First-principles data

- Mn3Co4Sn (I4/mmm): DFT-r2SCAN net spin moment 1.64 μ_B/atom
- In₅S₇ (C2/m, No. 12): DFT-r2SCAN net spin moment 0.00 μ_B/atom
- TiBe₁₅S₁₆ (I4̄3m, No. 217): DFT-r2SCAN (remark: the magnetic order is undecided) net spin moment 0.06 μ_B/atom
- HfSe₃ (P2₁/m, No. 11): r2SCAN+D4 net spin moment 0.00 μ_B/atom
- Bi₄SrTe₇ (P3̄m1, No. 164): optB86b-vdW net spin moment 0.00 μ_B/atom
- Zn₃LaSi (I4mm, No. 107): DFT-r2SCAN net spin moment 0.00 μ_B/atom
- TaScO₄ (P2₁/c, No. 14): DFT-HSE06 net spin moment 0.00 μ_B/atom
- AlHf₂ (I4/mcm, No. 140): DFT-PBEsol net spin moment 0.00 μ_B/atom
- Pt₁₆Y₁₅CaP₁₆ (Fmm2, No. 42): DFT-r2SCAN net spin moment 0.00 μ_B/atom
- Cu2ZnGeTeSe3 (P1): r2SCAN+rVV10 net spin moment 0.00 μ_B/atom
- Ba₅Si₂N₆ (P2₁2₁2₁, No. 19): DFT-r2SCAN net spin moment 0.00 μ_B/atom
- NiCd₇Cu₁₆O₃₂ (I4̄, No. 82): r2SCAN+U (remark: the magnetic order is undecided) net spin moment 0.04 μ_B/atom